| formula | space group | theory | E_f [eV per atom] |
|---|---|---|---|
| CaAlF₅ | Cmcm | r²SCAN | -4.0 |
| BiInSe2 | R-3m | r2SCAN+rVV10 | -0.4 |